Calculated properties

Compound	Case	Functional	Shortest C-Ru distance [Å]	Mean Bader charge of the C solute atoms [e]	Mean Voronoi volume of the C solute atoms [Å³]
carbon at the asymmetric (10 -9 -1 7)/(5 -11 6 7) grain boundary with 22° misorientation in hexagonal close-packed ruthenium	lowest-energy structure located, 3.37 solutes per nm²	DFT-r2SCAN	1.98	-0.80	10.1